Simulation summary

1. monoclinic Ba3P14 (010) covered by rhombohedral Y6WO12 (01-12): r²SCAN+rVV10 with HSE06 band edges barrier height for holes going from the film to the substrate -2.42 eV, barrier height for electrons going from the substrate to the film -0.44 eV
2. cubic Bi4Si3O12 (110) covered by rhombohedral MgTiO3 (10-14): r²SCAN+rVV10 with HSE06 band edges barrier height for holes going from the film to the substrate -1.13 eV
3. zinc-blende BeTe (110) covered by cubic GaP (110): r²SCAN+rVV10 with HSE06 band edges barrier height for holes going from the film to the substrate -0.26 eV
4. tetragonal ZnSiAs2 (101) covered by tetragonal ZnSnP2 (101), lattice match 2: r²SCAN+rVV10 (remark: not checked against measurements) barrier height for holes going from the film to the substrate -0.16 eV, barrier height for electrons going from the substrate to the film -0.20 eV
5. R-3c Ga2O3(01-12) on R-3 MgPdF6(01-12): r²SCAN+rVV10 with HSE06 band edges barrier height for holes going from the film to the substrate 1.03 eV, barrier height for electrons going from the substrate to the film 1.43 eV
6. I-42d CuInTe2(110) on I-42d CuGaTe2(110): HSE barrier height for holes going from the film to the substrate -0.02 eV
7. P-4m2 AlInAs2(001) [zincblende (100)] on C2/m Al2O3(100): r²SCAN+rVV10 with HSE06 band edges barrier height for holes going from the film to the substrate 3.75 eV, barrier height for electrons going from the substrate to the film -1.49 eV
8. monoclinic MgV2O6 (001) covered by orthorhombic ZnSiN2 (100): r²SCAN+rVV10 with HSE06 band edges barrier height for holes going from the film to the substrate 1.17 eV, barrier height for electrons going from the substrate to the film 2.07 eV